Q: What does DFT-HSE06 give for an O vacancy with added Se near the interface of amorphous Al2O3 on amorphous InGaZnO4 (0.2 Å into the amorphous InGaZnO4 from interface 1) (remark: one site in one model; this method missed its lab check)?
A: The isotropic Se-77 hyperfine coupling of the atom with the most spin (charge state +1) is 635.7 MHz.